We ran PBE on a (001) slab of cobalt metal (Co) (space group Fd-3m) (5.9 Å slab) (remark: doubtful: it includes the strain energy of another functional's geometry) and found that its surface formation energy is 2.8 J m⁻². As measured, Co (Fm-3m) has a mean surface energy of 1.95 J/m² (solid-vapour, near melting point).
When CoRuSi2 (100) (space group P2_1) (13.7 Å slab) is calculated with PBEsol, the total magnetic moment per atom is 0.1 μB/atom.